Simulation summary

1. α-cristobalite SiO2(101) with 4.9 single silanols per nm², etch step (*O)3ZrF + HCl(g) → (*O)2ZrClF···*OH (HCl adding across the Zr-O back bond; Zr in place of the reacting Si atom), 1.63 nm² cell: transition-state theory on HSE06-D3(BJ)//r2SCAN+rVV10 (remark: r2SCAN+rVV10 missed its lab check on barriers; a lower adsorbed state, with the proton already passed, may exist) log10(k/s⁻¹) for barrier crossing from the adsorbed state at 25 °C 8.3, log10(k/s⁻¹) for barrier crossing from the adsorbed state at 250 °C 9.9, log10(k/s⁻¹) for barrier crossing from the adsorbed state at 600 °C 10.7